Simulation summary

[PET-OMat-S (machine-learned potential)] Zr3TiCo2Ge2 (Pm, monoclinic) (remark: doubtful: the cell and its end members may not have kept one structure): energy relative to the composition-weighted average of Zr2CoGe and Ti2CoGe in their Pmc21 forms = 10.97 meV/atom